* K2AuSb [Cmcm, orthorhombic], temperature: 600, doping: 19: a constant relaxation time in PBEsol thermopower at n = 10¹⁹ cm⁻³ and T = 600 K within the constant scattering time approximation -283 μV K⁻¹, thermopower at 600 K for 10¹⁹ cm⁻³ hole doping within the constant scattering time approximation 520 μV K⁻¹